* a free-standing (001) film of 5 cation layers cut from rutile (P42/mnm) TiO2, bare: r2SCAN+rVV10 (remark: not checked against measurements) effective co-ordination number of cation layer 1, counting inwards from each face and averaging the two 3.85, effective co-ordination number of cation layer 2, counting inwards from each face and averaging the two 5.3, effective co-ordination number of cation layer 3, counting inwards from each face and averaging the two 5.2
* tetragonal Ta₃Ru₅B₂ in P4/mbm, no. 127, relaxed using the r2SCAN functional: LAK G/A (ballistic) across (001) 0.341 ×10¹⁵ S/m², G/A (ballistic) across (100) 0.0539 ×10¹⁵ S/m², G/A (ballistic) across (110) 0.0596 ×10¹⁵ S/m², G/A (ballistic) across (101) 0.325 ×10¹⁵ S/m², G/A (ballistic) across (111) 0.311 ×10¹⁵ S/m²
* P21/c HfO₂ with 6.25% of the cations replaced by Ti, polar-phase (111) in-plane lattice, ε_∥ = -1%, this phase in its lowest-energy epitaxial orientation, single quasirandom Hf₃₀Ti₂O₆₄ supercell: r2SCAN meta-GGA (remark: not checked against measurements; the monoclinic phase is strongly distorted) calculated E_g (counting any defect levels) 3.65 eV
* gas-phase dissociative ionization e⁻ + ZrCl2(OtBu) → ZrCl(OtBu)⁺ + Cl + 2 e⁻: r2SCAN-D4//ωB97X-D3(BJ) (remark: not checked against measurements) E_th (thermochemical, 0 K) 11.60 eV
* theta-tantalum(III) nitride, Li on the Ta site (Li_{Ta}): DFT (PBEsol) (remark: not checked against measurements) defect relaxation volume -2.4 Å³, m_loc (solute) 0.0 Bohr magnetons, defect-induced change in total magnetic moment 0.0 Bohr magnetons, slope of the defect formation energy versus biaxial strain in the (001) plane (tensile positive) -29 meV/%, formation energy change per unit tensile strain under [100] uniaxial stress -10 meV/%
* α-cristobalite SiO₂ (101) with silanol number α_OH = 4.9 nm⁻² (single silanols), surface O atom (bonded to Si, and to Mo of the adsorbate; 0.3 Å below the adsorbate-free surface's top heavy atom) beside the adsorbed product of the step O-MoCl2(OH)2* + H2O → O-MoCl(OH)3* + HCl (earlier: MoCl5 binds at O-H and loses Cl as HCl, then H2O replaces the grafted group's Cl with OH, releasing HCl (twice)), θ = 0.61 nm⁻²: HSE06 ΔSCF on r2SCAN+rVV10 geometries (remark: its lab check passed, but had no case like this; the product may have lower forms) O 1s BE (vs. E_vac of the adsorbate-free surface, one-point calibration to experiment) 536.59 eV, O 1s binding energy shift relative to the substrate peak -1.36 eV
* Si-doped wurtzite Al₀.₇₅Sc₀.₂₅N with Si on 12.5% of cation sites and charge-compensating vacancies on 4.17% of cation sites, cell and ions relaxed to zero stress, single Al₂₈Sc₁₂Si₆N₄₈ SQS cell: r2SCAN meta-GGA (remark: the same calculation in r2SCAN+rVV10 missed its lab check) electronic dielectric constant in the basal plane 4.82, ε_∞ parallel to c 5.00
* amorphous Ga-Zn oxide (Ga:Zn = 1:2), O atom (bonded to 2 Ga and 1 Zn; 3.10 Å from the defect) at an O vacancy holding one H (charge -1; as H on metal; the missing O was bonded to 4 Zn; nearest metals Zn at 1.6 Å, Zn at 1.8 Å, Zn at 1.9 Å, Zn at 2.1 Å and Zn at 2.9 Å): LAK on r2SCAN geometries (remark: such values missed their lab check; a learned potential made the glass; it may ionize in a larger cell; metals trap two of the electrons, and in HSE06 such forms are almost never as stable as charge +1) ¹⁷O quadrupolar coupling constant C_Q 3.93 MHz
* a-Si₃N₄ surface bearing 4.3 NH₂ groups and 4.3 NH groups per nm², reaction CH3O3S* + H2 → MeSO3H + H* at a full inhibitor layer of methanesulfonic acid (bound by MeSO3H + NH2* → CH3SO3* + NH3; 3.4 per nm²), 1.16 nm² periodic slab, gas held at 10 Pa: transition-state theory on optB88-vdW//r2SCAN+rVV10 (remark: r2SCAN+rVV10 missed its lab check on layers' densities and losses; its edge-sharing tetrahedra may be unusually reactive; one patch of a glass that a learned potential made; the loss may only thin the layer; the slab has a lower form) log10 of the net rate per site in s⁻¹ at 150 °C, ignoring competing reactions -24.2, log10 of the net rate per site in s⁻¹ at 250 °C, ignoring competing reactions -19.2, log10 of the net rate per site in s⁻¹ at 350 °C, ignoring competing reactions -15.8, log10 of the net rate per site in s⁻¹ at 450 °C, ignoring competing reactions -13.3
* Ru(0001) with a quarter monolayer of atomic oxygen adsorbed at hcp hollows in a (2×2) arrangement, reacted XeF2 (split into Xe (on Ru) and 2 × F (on Ru)), θ = 0.99 nm⁻²: r2SCAN on r2SCAN+rVV10 geometries (remark: other products may be lower) adsorbate-modified work function 5.43 eV
* single Sn dopant replacing a host atom 3.1 Å under the W(100) surface: RPBE on rescaled rev-vdW-DF2 geometries (remark: the same calculation in rev-vdW-DF2 missed its lab check on pure metals) Sn-for-W substitution energy vs. α-Sn(s) and W(s) 1.83 eV, segregation energy ΔE_seg referenced to a like site 4.6 Å beneath the surface (negative values favour this site) -0.43 eV
* a-Si₂N₂O, reaction Si-N + H2O → Si-OH + H-N of one molecule with one Si-N bond, for one typical Si–N bond of length 1.75 Å, Si bound to 1 O and 3 N, departing N bound to 3 Si, Si–N–Si angles of 87° and 134° to this bond: transition-state theory on r2SCAN+rVV10 (remark: not checked against measurements; a learned potential made the glass; other bonds change too; may be several orders of magnitude too high; includes the molecule's move from another atom, where it may react more easily; the attacked bond doesn't fully break; no tunnelling or back reaction) log10(k/s⁻¹) at 25 °C, with the molecule already next to the bond -25.4